DFT results

We ran r2SCAN+rVV10 on Ba1 Cl6 Cu2 (space group P2_1) and found that its E_form is -1.48 eV atom⁻¹. We ran r²SCAN on F4 Li1 Tl1 (space group Cmmm) and found that its E_form is -2.37 eV atom⁻¹. When O2 Pb1 Tl2 (space group Pna2_1) is calculated with r2SCAN+rVV10, the E_form is -0.89 eV atom⁻¹. When Co3O2(BO3) (space group P2/m) is calculated with r2SCAN+U, the E_form is -1.65 eV atom⁻¹. When Co3 K2 O6 (space group P1) is calculated with r2SCAN+U+rVV10, the E_form is -1.22 eV atom⁻¹. We ran r2SCAN+rVV10 on HfZr2O5Te (space group Pmmn) and found that its E_form is -3.32 eV atom⁻¹. We ran GGA-PBE on As2 V3 (space group P4/m) and found that its E_form is -0.48 eV atom⁻¹. We ran r²SCAN on Ag1 Au1 Sb2 Yb2 (space group P3m1) (no spin) and found that its E_form is -0.84 eV atom⁻¹. When Cs2 Li2 O4 Ti1 (space group P-1) is calculated with r²SCAN, the E_form is -2.43 eV atom⁻¹. When Hg1 S3 Se3 (space group P-1) is calculated with r2SCAN+rVV10, the E_form is 0.04 eV atom⁻¹. When Cl2 I2 Th1 (space group Imma) is calculated with r2SCAN+rVV10, the E_form is -1.98 eV atom⁻¹. We ran r²SCAN on EuNi2Ge2 (space group I4/mmm) and found that its E_form is -0.60 eV atom⁻¹. When tavorite-type Fe(SO4)(OH) (space group C2/c) is calculated with r2SCAN+U+rVV10, the E_form is -1.52 eV atom⁻¹. We ran r²SCAN on Li1 Nb1 O3 (space group I4mm) and found that its E_form is -2.73 eV atom⁻¹. Experimentally, Li1 Nb1 O3 (R3c) has a formation enthalpy of -1338 kJ/mol, or -2.774 eV/atom. We ran HSE on Na3 O12 Ru3 Sm2 (space group P-1) and found that its E_form is -1.75 eV atom⁻¹. We ran r2SCAN+rVV10 on Ag1 Au1 S1 (space group C2/c) and found that its E_form is -0.08 eV atom⁻¹. We ran LDA on Ni2 Si3 (space group P-3m1) and found that its E_form is -0.33 eV atom⁻¹. We ran r²SCAN on Cu2 Fe1 S3 Tl1 (space group Pma2) and found that its E_form is -0.41 eV atom⁻¹. We ran HSE on Ag1 Lu2 Nb1 O6 (space group R3) and found that its E_form is -2.80 eV atom⁻¹. We ran r²SCAN on Y4CuSn3 (space group I-42m) and found that its E_form is -0.54 eV atom⁻¹. We ran r2SCAN+U on Li2 Mn2 O12 S3 (space group Cm) and found that its E_form is -1.93 eV atom⁻¹. We ran r²SCAN on Ac2 O4 Ra1 (space group I-42d) and found that its E_form is -3.19 eV atom⁻¹. When K2Ni2CoF9 (space group P3m1) is calculated with r²SCAN, the E_form is -2.47 eV atom⁻¹. When Cl2 N1 Nb1 (space group Cmcm) is calculated with r2SCAN+U+rVV10, the E_form is -1.28 eV atom⁻¹. When Cs7GdO4S (space group R3) is calculated with GGA-PBE, the E_form is -1.43 eV atom⁻¹. We ran r2SCAN+D4 on O5 Te2 (space group P-1) and found that its E_form is -1.03 eV atom⁻¹. When LiCu2IO6 (space group C2/m) is calculated with r²SCAN, the E_form is -0.72 eV atom⁻¹. We ran r²SCAN on C2 La1 Mn1 (space group Pmc2_1) and found that its E_form is -0.29 eV atom⁻¹. We ran r2SCAN+U on Cr2 O6 V1 (space group P2_1) and found that its E_form is -2.24 eV atom⁻¹. We ran r2SCAN+rVV10 on Bi2Ge7Te10 (space group R3m) and found that its E_form is -0.08 eV atom⁻¹. When Ag2 Ge1 Se4 Sn1 (space group I222) is calculated with r2SCAN+rVV10, the E_form is -0.24 eV atom⁻¹. We ran r2SCAN+rVV10 on Ba2 Fe2 O5 (space group I4/mmm) and found that its E_form is -2.24 eV atom⁻¹.